Simulation summary

Crystal, Symmetry, Functional, Theoretical smallest direct gap [eV], Theoretical SOC-corrected band gap [eV]
Ge2Te3, C2/m, hybrid DFT (HSE06), 1.34, 1.13